When In₂Pd (111) in Fm3̄m (d_slab = 14.7 Å) is calculated with LDA (remark: doubtful: it includes the strain energy of another functional's geometry), the γ_surf is 0.9 J/m2. When Sc₈As₄SbPSe₂ in C2/m is calculated with r2SCAN, the formation energy is -1.6 eV/atom.